Simulation summary

Calculations on a free-standing (110) film of 6 cation layers cut from non-polar orthorhombic (Pbcn) HfO2 (indexed on a 4.9 × 5.7 × 5.2 Å cell, bare) with PBEsol on r²SCAN+rVV10 geometries (remark: not checked against measurements) yield a γ<sub>surf</sub> (mean of both faces) of 1.5 J/m^2, an energy with respect to the bulk monoclinic (P21/c) phase of 433.0 meV per cation, a ΔE<sub>bulk</sub> of the parent phase relative to the m-phase (P21/c) of 133.1 meV per cation and a magnitude of the vacuum-level step across the film of 0.00 eV.